Simulation summary

[r2SCAN+rVV10] KI [Cmcm, #63]: computed minimum direct band gap = 4.41 eV; vs experimental value: KI (Fm-3m): band gap 6.32 eV (from Wannier series limit, n=1 and 2 lines, optical exciton series)
[r²SCAN] CuAu-ordered CuGaS2, ISPIN = 1: computed minimum direct band gap = 0.89 eV; vs experimental value: CuGaS2 (chalcopyrite, I-42d): band gap 2.5 eV (298 K)